DFT results

Calculations on Si-site Al in YRh$_{4}$Si$_{2}$ (P4$_{2}$/mnm, tetragonal) (1/8 substitution) with r²SCAN yield a DOS near E$_{F}$ (about ±0.4 eV) of 0.620 states/eV per atom. With r²SCAN, we obtain for D023 zirconium trialuminide (100) (film thickness 10.0 Å) a workfunction of 4.35 eV. In experiments on ZrAl3 (phase not stated), the work function is 3.31 eV (1400 K, approximate).